Computed values

Within r2SCAN, As at the Se position (site 1 of 2) in monoclinic Ge2SSe3 in C2 (with 16.7% arsenic) is found to have a net spin magnetisation per cell of 1 μB and a largest on-site spin moment of 0.336 μB.
Within HSE06@PBE, P at the O position (site 2 of 4) in monoclinic LaYNb2O8 in C2 (with 12.5% phosphorus) is found to have a net spin magnetisation per cell of 1 μB and a largest on-site spin moment of 0.234 μB.
A neutral O vacancy defect in rhombohedral BiFeO3 (simulation box of 40 atoms) was studied in optB88-vdW, where its net spin magnetisation per cell equals 0.000 μB and its largest on-site spin moment equals 3.627 μB.
Within SCAN, Si substituting for P (next to 3 Al and 1 Ga) in Ga2AlP2As in P3m1 (1 in 8) (remark: doubtful) is found to have a net spin magnetisation per cell of 0.215 μB and a largest on-site spin moment of 0.027 μB.
C at the N position (site 3 of 4) in rhombohedral ScIn5N6 in R3 (1-in-12 replacement) was studied in PBE, where its net spin magnetisation per cell equals 1 μB and its largest on-site spin moment equals 0.662 μB.
A neutral Si vacancy defect (site 2 of 2) in tetragonal GeSi3O8 in P-4 (simulation box of 24 atoms) was studied in LAK, where its net spin magnetisation per cell equals 4 μB and its largest on-site spin moment equals 0.757 μB.
Within PBE, a neutral Zn vacancy defect (site 2 of 4) in trigonal MgCdZn4O6 in P3m1 (simulation box of 36 atoms) (remark: doubtful: the moment doesn't fit the electron count, so bands are partly filled on this k-mesh) is found to have a net spin magnetisation per cell of 1.535 μB and a largest on-site spin moment of 0.298 μB.
Within r2SCAN+D3(BJ)-ATM, Ba at the K position in rhombohedral KPd2O3 in R-3m (1-in-8 replacement) is found to have a net spin magnetisation per cell of 1 μB and a largest on-site spin moment of 0.503 μB.
Within r2SCAN+rVV10, Sb at the Te position in trigonal HgZnSeTe in P3m1 (1-in-9 replacement) (remark: doubtful) is found to have a net spin magnetisation per cell of 0.270 μB and a largest on-site spin moment of 0.043 μB.
A neutral H interstitial in AgAlO2 in P63/mmc (32-atom cell) was studied in PW91 (remark: doubtful), where its net spin magnetisation per cell equals 0.120 μB and its largest on-site spin moment equals 0.020 μB.
Within PBEsol, B at a substitutional site in a sheet of C (+3.2% in-plane biaxial strain, 1 in 32 substituted) (remark: doubtful) is found to have a net spin magnetisation per cell of 0.500 μB and a largest on-site spin moment of 0.016 μB.
Within PBEsol, Se at the Cl position in tetragonal Ac2O2BrCl in P4mm (1-in-4 replacement) is found to have a net spin magnetisation per cell of 1 μB and a largest on-site spin moment of 0.554 μB.
A neutral In vacancy in In2AlPAs2 in Cm (30-atom cell) was studied in PBEsol+D3, where its net spin magnetisation per cell equals 0.936 μB and its largest on-site spin moment equals 0.334 μB.
Within SCAN, a neutral Nb vacancy defect in monoclinic YNbO4 in P2/c (simulation box of 24 atoms) is found to have a net spin magnetisation per cell of 5 μB and a largest on-site spin moment of 0.800 μB.
Ge substituting for B in a sheet of AlBN2 (1 in 8) was studied in LDA, where its net spin magnetisation per cell equals 1 μB and its largest on-site spin moment equals 0.105 μB.
Within LDA, a neutral Hf vacancy in HfO2 in P42/nmc (under +2.25% of biaxial strain in the (001) plane, 24-atom cell) is found to have a net spin magnetisation per cell of 3.998 μB and a largest on-site spin moment of 0.470 μB.